non-crystalline HfO2 with 6.7 surface OH groups per square nanometer, reaction Hf(NEtMe)4 → HfC12H32N4(H)* (in which the surface's O-H bond parts, with what it took from the surface in brackets; Hf(NEtMe)4 = tetrakis(ethylmethylamido)hafnium) at a full inhibitor layer of ethanol (bound by EtOH + OH* → C2H5O* + H2O; 5.9 per nm²), less one molecule per cell,, 1.19 nm² cell, gas at 10 Pa by transition-state theory on HSE06-D3(BJ)//r²SCAN+rVV10 (remark: not checked against measurements; a product has no bond to the surface, and might desorb; an unconfirmed saddle; crowded by its periodic images; one patch of a glass that a learned potential made; the product can fall back, so it assumes a further step that takes 1 s; with estimated vibrations) -> log10 of the net turnover frequency in s⁻¹ at 150 °C, neglecting competing reactions -14.4, log10 of the net turnover frequency in s⁻¹ at 250 °C, neglecting competing reactions -15.2, log10 of the net turnover frequency in s⁻¹ at 350 °C, neglecting competing reactions -15.7